DFT results

Q: What does DFT (r2SCAN) give for AgInCr4S8 (F-43m) (at 600 K)?
A: The frequency ω at which the normalized cumulative κ$_{L}$ reaches 50% is 37 1/cm and the frequency ω at which the normalized cumulative κ$_{L}$ reaches 90% is 157 1/cm.

Task: estimate the r2SCAN+U result for monoclinic Ca$_{2}$FeNbO$_{6}$ (P2$_{1}$/c, #14) (evaluated at temperature T = 300 K).
Answer: frequency ω at which the normalized cumulative κ$_{L}$ reaches 50% 87 1/cm and frequency ω at which the normalized cumulative κ$_{L}$ reaches 90% 238 1/cm

Task: estimate the DFT (r2SCAN) result for CaLa2ZrO6 (R3) (at 600 K).
Answer: frequency ω at which the normalized cumulative κ$_{L}$ reaches 50% 46 1/cm and frequency ω at which the normalized cumulative κ$_{L}$ reaches 90% 94 1/cm

Q: What does DFT (r2SCAN) give for monoclinic EuSbO$_{4}$ (P2$_{1}$/c, #14) (evaluated at temperature T = 300 K)?
A: The frequency ω at which the normalized cumulative κ$_{L}$ reaches 50% is 56 1/cm and the frequency ω at which the normalized cumulative κ$_{L}$ reaches 90% is 171 1/cm.

Q: What does DFT (r2SCAN) give for In2TeO6 (Pnnm) (at 300 K)?
A: The frequency ω at which the normalized cumulative κ$_{L}$ reaches 50% is 59 1/cm and the frequency ω at which the normalized cumulative κ$_{L}$ reaches 90% is 125 1/cm.

Q: What does DFT (r2SCAN) give for TiFeIrGa (F-43m) (at 600 K)?
A: The frequency ω at which the normalized cumulative κ$_{L}$ reaches 50% is 87 1/cm and the frequency ω at which the normalized cumulative κ$_{L}$ reaches 90% is 196 1/cm.

Task: estimate the r2SCAN+rVV10 result for hexagonal W$_{3}$MoS$_{8}$ (P$\bar{6}$m2, #187) (evaluated at temperature T = 600 K).
Answer: frequency ω at which the normalized cumulative κ$_{L}$ reaches 50% 111 1/cm and frequency ω at which the normalized cumulative κ$_{L}$ reaches 90% 150 1/cm

Task: estimate the r2SCAN+U result for cubic Cr$_{3}$B$_{7}$O$_{13}$Br (F$\bar{4}$3c, #219) (evaluated at temperature T = 300 K).
Answer: frequency ω at which the normalized cumulative κ$_{L}$ reaches 50% 74 1/cm and frequency ω at which the normalized cumulative κ$_{L}$ reaches 90% 265 1/cm

Task: estimate the r2SCAN+rVV10 result for orthorhombic Ba$_{2}$BiInSe$_{5}$ (Cmc2$_{1}$, #36) (evaluated at temperature T = 300 K).
Answer: frequency ω at which the normalized cumulative κ$_{L}$ reaches 50% 31 1/cm and frequency ω at which the normalized cumulative κ$_{L}$ reaches 90% 83 1/cm

Task: estimate the DFT (r2SCAN) result for monoclinic Li$_{4}$Sr$_{3}$Si$_{2}$N$_{6}$ (C2/m, #12) (evaluated at temperature T = 300 K).
Answer: frequency ω at which the normalized cumulative κ$_{L}$ reaches 50% 78 1/cm and frequency ω at which the normalized cumulative κ$_{L}$ reaches 90% 350 1/cm

Q: What does DFT (r2SCAN) give for half-Heusler HfNiSi (evaluated at temperature T = 600 K)?
A: The frequency ω at which the normalized cumulative κ$_{L}$ reaches 50% is 48 1/cm and the frequency ω at which the normalized cumulative κ$_{L}$ reaches 90% is 109 1/cm.

Q: What does r2SCAN+rVV10 give for monoclinic CdZnTeSe (Cc, #9) (evaluated at temperature T = 300 K)?
A: The frequency ω at which the normalized cumulative κ$_{L}$ reaches 50% is 26 1/cm and the frequency ω at which the normalized cumulative κ$_{L}$ reaches 90% is 78 1/cm.